Task: estimate the r2SCAN+rVV10 result for tetragonal BiLaOSeS (P4/nmm).
Answer: volume per atom 24 Å3/atom

Q: What does r²SCAN give for the (11-21) surface of hexagonal RhScP (P-62m)?
A: The specific surface energy is 1.4 J/m^2.